Compound, Case, Method, Remark, Quadrupole coupling C_Q of ²H [MHz], Field-gradient asymmetry η
a-InGaZnO4 at a low density of 4.75 g/cm³, "H atom (neighbours Zn at 1.82 Å (which has 3 O), In at 1.88 Å (5 O); nearest O at 2.66 and 2.69 Å) at an O vacancy holding two H (charge 0; as two H on metals; the missing O was bonded to 1 In and 3 Zn; nearest metals Zn at 1.9 Å, In at 2.0 Å, Zn at 2.1 Å, Zn at 2.9 Å and Zn at 3.1 Å)", DFT (r2SCAN), "such values missed their lab check, which had only other elements; a learned potential made the glass", 0.058, 0.18